| crystal | symmetry | functional | result |
|---|---|---|---|
| K2CrP2S7 | C2/m | r2SCAN+rVV10 shifted to the HSE06 gap | calculated offset of the absorption onset above the band gap 0.12 eV; optical absorption edge at 10 μm⁻¹ (direct transitions only) 3.58 eV; direct optical absorption coefficient α at λ = 589 nm 0.00 per μm; limiting efficiency of a 0.5-micrometre-thick solar cell based on the direct absorption spectrum 9.2 % |
| Mn2Ir6B | Fm-3m | DFT-r2SCAN | elastic constant C11 438 GPa; elastic constant C12 186 GPa; elastic constant C44 126 GPa |
| Pd5SnP | P4/mmm | DFT-r2SCAN | formation enthalpy -0.6 eV atom⁻¹ |
| TiPdAg | I4mm | DFT-r2SCAN | ε″ (interband, 3 eV) 15; ε″ (interband, 5 eV) 7.8 |